| Crystal | Space group | Method | Magnetic moment per atom [μB/atom] |
|---|---|---|---|
| monoclinic Rb3Y2PuO6 | C2/m | r2SCAN | 0.0 |